Simulation summary

At the HSE06 ΔSCF on r2SCAN+rVV10 geometries level, a surface Hf atom (bonded to 6 O, and to O of the adsorbate; 3.0 Å below the adsorbate-free surface's top heavy atom) beside intact adsorbed MeOH on a-HfO2 (6.7 OH/nm²) (adsorbed at an areal density of 0.84/nm²) (remark: its lab check passed, but had no case like this; one small patch, and a learned potential made the glass; its calibration, in a metal, may not carry over; less sure for a transition metal in a compound) shows a Hf 4f7/2 binding energy (referenced to the vacuum level of the adsorbate-free surface, calibrated to one measured line) of 20.93 eV.